r²SCAN+U gives CrGeWO6 (space group P42nm) (at 600 K) a frequency below which heat is carried in 100 nm grains (50%) of 102 cm-1 and a frequency below which heat is carried in 100 nm grains (90%) of 299 cm-1.